At the HSE06 level, PtNiCu2Al4 (Pmmm) (remark: doubtful: it includes the strain energy of another functional's geometry) shows a ΔH$_{f}$ of -0.58 eV per atom.

At the SCAN level, trigonal CaCu$_{2}$As$_{2}$ (P$\bar{3}$m1) (remark: doubtful: it includes the strain energy of another functional's geometry) shows a ΔH$_{f}$ of -0.49 eV per atom.

At the r²SCAN level, monoclinic Y$_{2}$CuAl$_{3}$ (Cm) shows a ΔH$_{f}$ of -0.51 eV per atom.

At the LDA level, tetragonal Cd$_{2}$GeSe$_{4}$ (I$\bar{4}$2m) shows a ΔH$_{f}$ of -0.40 eV per atom.

At the GGA-PBEsol level, trigonal CsTlHfF$_{6}$ (P312) shows a ΔH$_{f}$ of -3.15 eV per atom.

According to vdW-DF-cx, Ti3GeO8 (Pmmm) has a ΔH$_{f}$ of -3.03 eV per atom.

At the GGA-PBEsol level, orthorhombic Cs$_{3}$RbC$_{4}$N$_{4}$ (Fmm2) shows a ΔH$_{f}$ of -0.23 eV per atom.

According to vdW-DF2, monoclinic Mg$_{3}$PBr$_{3}$ (Pm) has a ΔH$_{f}$ of -1.45 eV per atom.

At the HSE06 level, tetragonal PtNiGe (P4/nmm) shows a ΔH$_{f}$ of -0.51 eV per atom.

According to r2SCAN+D3(BJ), SrGaTaS5 (C2/c) has a ΔH$_{f}$ of -1.39 eV per atom.

At the r²SCAN level, Ca4Sc4Ga2O13 (I-42m) shows a ΔH$_{f}$ of -3.08 eV per atom.

According to TM, cubic TaPdCu$_{4}$ (F$\bar{4}$3m) has a ΔH$_{f}$ of -0.11 eV per atom.

At the LDA level, PbSi4C5 (I-4) (remark: doubtful: it includes the strain energy of another functional's geometry) shows a ΔH$_{f}$ of 0.11 eV per atom.

According to PET-MAD-S 1.6 (machine-learned potential), rhombohedral Sc$_{4}$InAl$_{3}$N$_{8}$ (R3m) has a ΔH$_{f}$ of -1.58 eV per atom.

At the GGA-PBEsol level, rhombohedral La$_{2}$CCl (R$\bar{3}$m) shows a ΔH$_{f}$ of -1.08 eV per atom.

According to HSE06, orthorhombic iron orthoniobate (FeNbO$_{4}$) (Cmmm) (remark: not the ground state) has a ΔH$_{f}$ of -2.30 eV per atom.

At the r²SCAN level, orthorhombic YAgHfS$_{4}$ (Imma) shows a ΔH$_{f}$ of -1.71 eV per atom.

According to PBEsol+SOC, FrNa3I4 (Cmmm) (remark: doubtful: it includes the strain energy of another functional's geometry) has a ΔH$_{f}$ of -1.39 eV per atom.

According to PET-MAD-S 1.6 (machine-learned potential), NaPbIrH6 (P3m1) has a ΔH$_{f}$ of -0.15 eV per atom.

At the PBEsol+D3(BJ) level, Al8Ga (I4/mmm) (remark: doubtful: it includes the strain energy of another functional's geometry) shows a ΔH$_{f}$ of 0.00 eV per atom.

At the r2SCAN+rVV10 level, orthorhombic LuAt$_{3}$ (Cmcm) (remark: doubtful: it includes the strain energy of another functional's geometry) shows a ΔH$_{f}$ of -1.47 eV per atom.

At the r²SCAN level, monoclinic La$_{4}$NiPt$_{3}$Zn$_{2}$ (Cm) shows a ΔH$_{f}$ of -0.85 eV per atom.

According to r²SCAN, tetragonal MgHg$_{3}$S$_{4}$ (I$\bar{4}$2m) has a ΔH$_{f}$ of -0.58 eV per atom.

At the r2SCAN+SOC level, CuLu3Sb2Te2 (P-4m2) (remark: doubtful: it includes the strain energy of another functional's geometry) shows a ΔH$_{f}$ of -0.74 eV per atom.

According to LDA, rhombohedral Mg$_{3}$Ga$_{2}$O$_{6}$ (R3m) (remark: doubtful: it includes the strain energy of another functional's geometry) has a ΔH$_{f}$ of -2.43 eV per atom.

At the BEEF-vdW level, Ga7PBi6 (I-4m2) shows a ΔH$_{f}$ of 0.00 eV per atom.

At the PET-OMat-S (machine-learned potential) level, tetragonal TaWMoRh (P4mm) shows a ΔH$_{f}$ of -0.10 eV per atom.

According to GGA-PBEsol, orthorhombic sodium thiophosphate (Na$_{3}$PS$_{4}$) (Pmn2$_{1}$) has a ΔH$_{f}$ of -0.85 eV per atom.

At the HSE06 level, trigonal SrLaAg$_{2}$Ge$_{2}$ (P$\bar{3}$m1) (remark: doubtful: it relaxed to a cell whose proportions differ from the given one's by over 8%) shows a ΔH$_{f}$ of -0.58 eV per atom.

At the SevenNet-0 (machine-learned potential) level, orthorhombic Cs$_{2}$SnBrCl$_{3}$I$_{2}$ (Fmm2) shows a ΔH$_{f}$ of -1.38 eV per atom.

At the mBEEF level, Ti3InN (Pmmm) shows a ΔH$_{f}$ of -0.94 eV per atom.

According to MS2, trigonal AlGeP (P3m1) has a ΔH$_{f}$ of -0.45 eV per atom.